DFT results

1. gas-phase reaction Ru(C2H5)Cp(CO)2 + Si(OH)(OSiH3)3 → RuCp(OH)(CO)2 + Si(OSiH3)3(CH2CH3), second reactant: a molecular model of a lone silanol; surface modeled: silica: PW6B95-D3(BJ)//ωB97X-D3(BJ) (remark: not checked against measurements) activation enthalpy at 298 K (from separated reactants, singlet path) 212.9 kJ/mol
2. ($\bar{1}$11)-oriented monoclinic HfO$_2$ after surface hydroxylation (2.3 × 10¹⁴ terminal and 2.3 × 10¹⁴ bridging OH groups/cm²), Cl atom (bonded to Si, and to Hf of the surface) of intact adsorbed SiMe3Cl, coverage 0.76 per nm²: r2SCAN on r2SCAN+rVV10 geometries (remark: at best metastable, as a reacted form is lower) Bader charge of Cl (ground state) -0.76 e, Bader charge of Cl (with the core hole, counting its charge) -0.02 e, adsorbate's gain of Bader electrons with the core hole (which overstates the charge transfer) 0.11